{"formula": "aluminum", "sg": "Fm3̄m", "case": "cleavage fracture on (110) planes, split where the atomic layer spacing is 1.41 Å", "xc": "r2SCAN+rVV10 on r2SCAN geometries", "remark": "not checked against measurements", "relaxed W_sep (1×1 cell, total for the two surfaces) [J/m²]": 2.61, "unrelaxed cleavage energy (total for both faces) [J/m²]": 2.64, "ideal cleavage strength (rigid separation, estimated at the opening where the r2SCAN stress peaks) [GPa]": 14.4}